{"compound": "α-cristobalite SiO2(101) with 4.9 single silanols per nm²", "system": "band of the torsion of OH bonded to Zr (one mode per cell) at the reacting site after the step Zr-O-H* + HfCl4 → Zr-O-HfCl3* + HCl (earlier: ZrCl4 binds at O-H and loses Cl as HCl, then H2O replaces the grafted group's Cl with OH, releasing HCl (three times)), 1.6 nm² cell", "method": "GGA-PBEsol", "remark": "not checked against measurements; the product may have lower forms; less sure, as it couples to atoms that were held; rough, from few k-points", "absolute IR intensity A per cell (E ∥ surface, both directions summed) [km/mol]": 44}